r2SCAN+U gives δ-tungstic oxide a formation energy of -2.20 eV per atom. Experiment gives it a formation enthalpy of -843 kJ/mol, or -2.18 eV/atom (triclinic).
r2SCAN predicts that C3 Sc2 Tc2 (C2/m) has a volume of 12.6 Å³ per atom.
r2SCAN predicts that Bi4Si3O12 (I-43d) has a density of 6.74 g/cm³, an energy above competing phases of -24 meV/atom and a cohesive energy of 5.19 eV/atom. Measurements on Bi4Si3O12 (I-43d) find a density of 6.8 g/cm³ (single crystal).
r2SCAN predicts that mercury(II) metavanadate (C2/m) has a net magnetic moment of 0.00 μB per atom.
r2SCAN predicts that Al3 C7 Hf4 Zr1 (P3m1) has a calculated band gap of 0.00 eV.
r2SCAN+rVV10 predicts that K3 Mo2 O7 (I4/mmm) has a density of 4.34 g/cm³, an energy above competing phases of 56 meV/atom, a cohesive energy of 5.14 eV/atom and a states at Fermi level of 0.32 per eV per atom.
r2SCAN predicts that C6 Hf2 Mo2 Sc1 V1 (R-3m) has a bulk modulus of 274 GPa.
r2SCAN gives a (001)-oriented N1 O6 Ta3 surface (Cm) a surface energy of 0.79 J/m².
r2SCAN+U, quasi-harmonic to first order predicts that Cs3NiO3 (P21/c) has a mean linear thermal expansion at 300 K by r2SCAN+U of 21.8 10⁻⁶/K, a mean Grüneisen parameter at 300 K by r2SCAN+U of 1.18 and a thermal pressure coefficient at 300 K by r2SCAN+U of 1.86 MPa/K.
HSE06, with r2SCAN's spin-orbit correction predicts that O7 Si2 Tl2 (C2/m) (wavelength: 248, thickness: 2000, diameter: 80, bias: 5, gap: HSE06, bands: semilocal) has a calculated band gap in the photodiode of 2.60 eV.
r2SCAN gives Ga5 O10 Sc2 (R-3m) (spin-orbit: if heavy) a resistivity at 300 K of a square wire 8 nm wide in r2SCAN, with any correction for spin-orbit coupling of 63.8 μΩ cm.
Boltzmann equation in r2SCAN+rVV10 gives VO(PO4) (P4/n) a share of the lattice thermal conductivity that is tunnelling between modes at 300 K by the Boltzmann equation in r2SCAN of 3.35 %, a ratio of the best direction's lattice thermal conductivity to the worst's at 300 K by the Boltzmann equation in r2SCAN of 3.46, a lattice thermal conductivity in its worst direction at 300 K by the Boltzmann equation in r2SCAN of 3.86 W/(m K), a mean width of the phonons, as a share of their frequency, at 300 K by the Boltzmann equation in r2SCAN of 1.37 % and a mean lattice thermal conductivity in r2SCAN with dispersion forces at 300 K of 10.2 W/(m K).
r2SCAN+rVV10 predicts that K2HfTe2Br (P-3m1) has a shear modulus of 18 GPa and a Young's modulus of 46 GPa.
HSE06 predicts that ordered Na0.5Li0.5Ca2SbO (Pmm2) has a calculated least direct gap of 1.57 eV.
r2SCAN gives MgSiN2 (P41212) a density of 3.08 g/cm³, an energy above competing phases of 26 meV/atom and a cohesive energy of 5.33 eV/atom. Measurements on MgSiN2 (Pna21) find a density of 3.12 g/cm³ (X-ray density, X-ray powder diffraction).
r2SCAN+rVV10 gives Rb2BeSnTe4 (Fddd) a formation energy of -0.67 eV per atom.
r2SCAN, for the best-conducting or the mean polarisation gives Ca3Sc4O8 (Cmcm) an energy of the lowest plasmon for the best-conducting or the mean polarisation of 2.04 eV.
HSE06, on the structure from r2SCAN+U, of the electrons alone, at long wavelengths gives delafossite cuprous ferrite a refractive index of 2.496 and a birefringence of 0.205.
r2SCAN gives ScBeB2 (Cmcm) a net magnetic moment of 0.00 μB per atom.
r2SCAN predicts that Al2 Li1 Ni1 (Fm-3m) has a formation energy of -0.48 eV per atom.
r2SCAN+rVV10 predicts that Al1 As1 Mg1 Se1 (Pmn21) has a volume of 24.3 Å³ per atom.
r2SCAN+rVV10 gives K1 S5 Sb3 (P21/c) a formation energy of -0.57 eV per atom.
r2SCAN gives In5 Rb1 Se8 (C2/m) (no spin) a density of 5.31 g/cm³ and a cohesive energy of 3.13 eV/atom.
r2SCAN+rVV10 predicts that Ga1 In1 Mg3 Te4 (I-4m2) has a density of 4.28 g/cm³, a cohesive energy of 3.09 eV/atom and a states at Fermi level of 0.017 per eV per atom.
r2SCAN gives a (011)-oriented Al2 O13 Zr5 surface (P2/m) a surface energy of 0.57 J/m².
r2SCAN predicts that a (210)-oriented B2 Ni1 Ta1 surface (Pnma) (no spin) has a work function of 4.69 eV.
r2SCAN+U predicts that Cd1 Cs2 O4 Ti1 (Pca21) has a formation energy of -2.27 eV per atom.
Boltzmann equation in r2SCAN gives Pd1 Sn1 Ti1 (P63mc) (temperature: 300) a mean lattice thermal conductivity in r2SCAN at 300 K of 8.27 W/(m K), a mean width of the phonons, as a share of their frequency, at 300 K by the Boltzmann equation in r2SCAN of 0.66 % and a share of the lattice thermal conductivity that is tunnelling between modes at 300 K by the Boltzmann equation in r2SCAN of 2.32 %.
r2SCAN gives Na2ZnPbSn4 (Cc) a lattice thermal conductivity along a at 300 K by the Boltzmann equation in r2SCAN of 0.80 W/(m K), a lattice thermal conductivity along b at 300 K by the Boltzmann equation in r2SCAN of 0.71 W/(m K), a lattice thermal conductivity along c at 300 K by the Boltzmann equation in r2SCAN of 0.72 W/(m K), a free path beyond which half of the heat is carried at 300 K by the Boltzmann equation in r2SCAN of 46.5 nm, a mean lattice thermal conductivity with one isotope of each element at 300 K by the Boltzmann equation in r2SCAN of 0.75 W/(m K) and a share of the heat-carrying phonons' scattering that is by four-phonon collisions at 300 K by the Boltzmann equation in r2SCAN of 11.0 %.
r2SCAN gives As3 Mg3 Y1 (R-3) a formation energy of -1.03 eV per atom.
r2SCAN, for the best-conducting or the mean polarisation gives Dy3 Ge2 Ni1 (Pnma) (remark: above a zero of ε1 at 0.47 eV that is too damped to count) an energy of the lowest plasmon for the best-conducting or the mean polarisation of 14.98 eV.
r2SCAN gives Cu5 Te4 (P4mm) a spin polarisation of the current, negative for the minority spin of 0.00 %, a lowest plasma frequency of any direction of 3.16 eV, a highest plasma frequency of any direction of 4.18 eV, a resistivity times mean free path of 17.5 10⁻¹⁶ Ω m², a resistivity times mean free path, along the best axis of 15.2 10⁻¹⁶ Ω m² and a resistivity times mean free path, along the worst axis of 24.9 10⁻¹⁶ Ω m².